First-principles data

Formula; Space group; System; Method; Theoretical largest spacing between adjacent energy levels near the Fermi level [eV]; Theoretical energy gap between occupied and unoccupied states [eV]
Ge2O10Si3; C2, No. 5; neutral Ge on the Si site (site 1 of 2), supercell size: 30 atoms; r2SCAN; 4.944; 4.944
AlGa3P4; P-42m; As substituting for P, under +2.4% of biaxial strain in the (001) plane, 1 in 16; HSE06@PBE; 1.904; 1.904